Computed values

## TaNb3Ru4 in Cmmm, (010) surface, 12.0 Å film
DFT (PBE) results
density of electronic states g(E) within roughly 0.2 eV on either side of the Fermi level: 0.898 states/eV per atom

## monoclinic ordered Al$_{0.3}$In$_{0.5}$Ga$_{0.2}$As in No. 6
DFT (PBEsol) results
mixing enthalpy with respect to Cm In$_{4}$GaAs$_{5}$ and Cm Al$_{4}$GaAs$_{5}$: 6.250 meV/atom